Computed values

Compound & Symmetry & Case & Theory & Remark & Result \\
\hline
MgHgGe2As4 & I-4 & - & GAM & - & elastic constant C44 34.43 GPa; Poisson's ratio (Hill average) 0.251; longitudinal speed of sound in a polycrystal 3.913 km/s; transverse speed of sound in a polycrystal 2.257 km/s; elastic Debye temperature 248.7 K \\
ordered NbCoSi$_{0.5}$Ge$_{0.5}$ & #115 & - & MACE-MPA-0 (machine-learned potential) & - & elastic constant C44 85.24 GPa; Poisson's ratio (Hill average) 0.318; longitudinal speed of sound in a polycrystal 6.507 km/s; transverse speed of sound in a polycrystal 3.362 km/s; elastic Debye temperature 449.4 K \\
B$_{7}$Bi$_{3}$As$_{2}$Sb$_{2}$ & #160 & - & PET-MAD-S 1.6 (machine-learned potential) & - & elastic constant C44 72.18 GPa; Poisson's ratio (Hill average) 0.179; longitudinal speed of sound in a polycrystal 5.275 km/s; transverse speed of sound in a polycrystal 3.298 km/s; elastic Debye temperature 413.8 K \\
Ni$_{2}$Au & #164 & keeping the Rh$_{2}$Au lattice & PET-OMat-S (machine-learned potential) & - & elastic constant C44 19.30 GPa; Poisson's ratio (Hill average) 0.320; longitudinal speed of sound in a polycrystal 2.946 km/s; transverse speed of sound in a polycrystal 1.515 km/s; elastic Debye temperature 203.2 K \\
Pd4Tl3 & R-3 & - & PET-OMAD-S (machine-learned potential) & - & elastic constant C44 19.21 GPa; Poisson's ratio (Hill average) 0.395; longitudinal speed of sound in a polycrystal 3.333 km/s; transverse speed of sound in a polycrystal 1.391 km/s; elastic Debye temperature 178.4 K \\
LiNiC2O6 & R-3 & - & PET-OMat-S (machine-learned potential) & - & elastic constant C44 20.51 GPa; Poisson's ratio (Hill average) 0.234; longitudinal speed of sound in a polycrystal 5.778 km/s; transverse speed of sound in a polycrystal 3.406 km/s; elastic Debye temperature 528.3 K \\
CoRhAu & #129 & - & MACE-MPA-0 (machine-learned potential) & - & elastic constant C44 51.81 GPa; Poisson's ratio (Hill average) 0.354; longitudinal speed of sound in a polycrystal 4.211 km/s; transverse speed of sound in a polycrystal 2.002 km/s; elastic Debye temperature 273.8 K \\
UWN4 & P4/mmm & - & SevenNet-l3i5 (machine-learned potential) & doubtful: the cell is unstable against strain in DFT & elastic constant C44 21.07 GPa; Poisson's ratio (Hill average) 0.422; longitudinal speed of sound in a polycrystal 5.443 km/s; transverse speed of sound in a polycrystal 2.000 km/s; elastic Debye temperature 303.3 K \\
Sb$_{4}$TeSe$_{3}$Cl$_{4}$ & #156 & - & PET-OMAD-S+D3(BJ) (machine-learned potential) & - & elastic constant C44 15.09 GPa; Poisson's ratio (Hill average) 0.291 \\
Pt$_{2}$Cu$_{3}$ & #166 & - & PET-OMat-S (machine-learned potential) & - & elastic constant C44 48.90 GPa; Poisson's ratio (Hill average) 0.333; longitudinal speed of sound in a polycrystal 4.374 km/s; transverse speed of sound in a polycrystal 2.189 km/s; elastic Debye temperature 306.2 K \\
Sc$_{2}$NbMo$_{3}$ & #166 & - & PET-MAD-S 1.6 (machine-learned potential) & - & elastic constant C44 50.34 GPa; Poisson's ratio (Hill average) 0.319; longitudinal speed of sound in a polycrystal 5.604 km/s; transverse speed of sound in a polycrystal 2.891 km/s; elastic Debye temperature 363.4 K \\
Ti$_{3}$ZnN$_{2}$ & #194 & - & PET-MAD-S 1.6 (machine-learned potential) & - & elastic constant C44 97.15 GPa; Poisson's ratio (Hill average) 0.250; longitudinal speed of sound in a polycrystal 7.186 km/s; transverse speed of sound in a polycrystal 4.151 km/s; elastic Debye temperature 604.4 K \\
PbCdSnSe3 & P3m1 & - & PET-OMAD-S (machine-learned potential) & - & elastic constant C44 30.34 GPa; Poisson's ratio (Hill average) 0.316; longitudinal speed of sound in a polycrystal 3.424 km/s; transverse speed of sound in a polycrystal 1.775 km/s; elastic Debye temperature 200.7 K \\
ZrVFe$_{3}$Co & #160 & - & PET-OMat-S (machine-learned potential) & - & elastic constant C44 47.17 GPa; highest zone-centre vibration of the computed cell 354.3 cm⁻¹; Poisson's ratio (Hill average) 0.324; longitudinal speed of sound in a polycrystal 5.385 km/s; transverse speed of sound in a polycrystal 2.748 km/s; elastic Debye temperature 386.8 K \\
Zr2AuZn3 & R-3m & - & PET-OMat-S (machine-learned potential) & - & elastic constant C44 50.22 GPa; Poisson's ratio (Hill average) 0.311; longitudinal speed of sound in a polycrystal 4.267 km/s; transverse speed of sound in a polycrystal 2.235 km/s; elastic Debye temperature 286.3 K \\
Ru$_{2}$Co$_{5}$Ni$_{3}$ & #156 & - & PET-OMat-S (machine-learned potential) & - & elastic constant C44 83.78 GPa; Poisson's ratio (Hill average) 0.292; longitudinal speed of sound in a polycrystal 5.841 km/s; transverse speed of sound in a polycrystal 3.164 km/s; elastic Debye temperature 464.7 K \\
ordered InP$_{0.8}$As$_{0.2}$ & #166 & - & MACE-MPA-0 (machine-learned potential) & - & elastic constant C44 38.81 GPa; Poisson's ratio (Hill average) 0.308; longitudinal speed of sound in a polycrystal 4.488 km/s; transverse speed of sound in a polycrystal 2.363 km/s; elastic Debye temperature 282.7 K \\
ZrPd$_{8}$ & #139 & - & SevenNet-l3i5 (machine-learned potential) & - & elastic constant C44 76.22 GPa; Poisson's ratio (Hill average) 0.361; longitudinal speed of sound in a polycrystal 4.738 km/s; transverse speed of sound in a polycrystal 2.207 km/s; elastic Debye temperature 293.2 K \\
GdAgS$_{2}$ & #166 & - & r²SCAN & - & elastic constant C44 5.69 GPa; largest spin moment on one atom 6.755 μB; Poisson's ratio (Hill average) 0.396; longitudinal speed of sound in a polycrystal 3.794 km/s; transverse speed of sound in a polycrystal 1.575 km/s; elastic Debye temperature 190.2 K \\
Eu2STe & P4/mmm & - & MACE-MPA-0 (machine-learned potential) & - & elastic constant C44 19.24 GPa; Poisson's ratio (Hill average) 0.237; longitudinal speed of sound in a polycrystal 3.504 km/s; transverse speed of sound in a polycrystal 2.058 km/s; elastic Debye temperature 217.4 K \\
Co$_{2}$Al$_{2}$Pb & #164 & - & PET-OMat-S (machine-learned potential) & - & elastic constant C44 55.11 GPa; Poisson's ratio (Hill average) 0.306; longitudinal speed of sound in a polycrystal 4.914 km/s; transverse speed of sound in a polycrystal 2.600 km/s; elastic Debye temperature 344.6 K \\
CaBi$_{4}$O$_{6}$Br$_{2}$ & #139 & - & HSE06+D3(BJ) & - & elastic constant C44 32.12 GPa; Poisson's ratio (Hill average) 0.229 \\
SrGeCl$_{6}$ & #166 & - & SOGGA & doubtful: it relaxed to a cell whose proportions differ from the given one's by over 8% & elastic constant C44 6.62 GPa \\
Li$_{5}$CuO$_{2}$Te & #123 & - & MACE-MPA-0 (machine-learned potential) & - & elastic constant C44 22.33 GPa; Poisson's ratio (Hill average) 0.296; longitudinal speed of sound in a polycrystal 5.212 km/s; transverse speed of sound in a polycrystal 2.804 km/s; elastic Debye temperature 376.6 K \\